First-principles data

optB88-vdW//rev-vdW-DF2 predicts that the net reaction CoH(PF3)4(g) + 2O2(g) = Co(s) + 4POF3(g) + (1/2)H2(g) (remark: this method missed its lab check, putting depositions too far uphill) has an electronic reaction energy of -9.01 eV, a reaction free energy with each gas at 1 bar (200 °C) of -9.88 eV, a reaction free energy with each gas at 1 bar (300 °C) of -10.05 eV and a reaction free energy with each gas at 1 bar (400 °C) of -10.21 eV.